Simulation summary

* Ag2HgSiSe4 (space group I-42m): derived from HSE06, and from the study of doping limits (r2SCAN, against HSE06's band edges) energy difference between the n-type and p-type doping limits 0.55 eV
* RbBiSe₂ (space group R3̄m): r2SCAN+rVV10 average volume per atom 32 Å³/atom
* Cu₃In₂GaSe₆ (space group C2): DFT-r2SCAN density 5.65 g/cm^3, formation energy with respect to competing phases 4 meV/atom, crystal binding energy relative to isolated atoms 3.43 eV per atom
* BaGe₇N₁₀ (space group Pc): DFT-r2SCAN K0 126 GPa
* K2NiF4-type Rb₂MnF₄: r2SCAN+U+rVV10 average volume per atom 17 Å³/atom
* AlZr₄N₃ (space group P6₃/mmc): r2SCAN+rVV10 magnetization M 0.0 Bohr magnetons per atom
* Ag₇CuZn₁₆Ga₈S₃₂ (space group I4̄2m): r2SCANh magnetization M 0.0 Bohr magnetons per atom
* Ag₂HgI₂ (space group R3̄m): G0W0 from r2SCAN computed G₀W₀ gap 2.39 eV
* LiAgIn₂Te₄ (space group I4̄): the study of doping limits (r2SCAN, against HSE06's band edges) n-type Fermi-level limit below EC 0.33 eV, Fermi-level limit for hole doping, measured upward from the top of the valence band 0.13 eV
* D022-TiGa₃, (112) facet: DFT-r2SCAN Ead of H using r²SCAN -0.21 eV, Ead of S using r²SCAN -1.80 eV, r²SCAN adsorption energy difference ΔE_H* − ΔE_S* 1.58 eV
* Li₃V₅O₈ (space group R3̄m): DFT-r2SCAN modulus of rigidity 88 GPa, Young's modulus 222 GPa
* TaTe₄ (space group P4/mcc), Fᵢ center: r2SCAN+rVV10 binding energy Eb of one inserted F atom 2.76 eV, effective volume of one added fluorine atom 3.6 Å3, change in total magnetization of the cell upon insertion of one F atom 0.00 μ_B
* TiNbB₃ (space group Cmcm), (010) facet: RPBE RPBE-calculated nitrogen adsorption energy ΔE_N* -2.37 eV
* Sc₂Ti₂O₇ (space group C2/m): DFT-HSE06 computed Eg (direct) 5.58 eV
* BaFe4O7 (space group P63/m), (10-10) surface: DFT-r2SCAN Ead of H using r²SCAN 0.78 eV
* TmAsS (space group Pnma): DFT-r2SCAN formation energy -1.8 eV per atom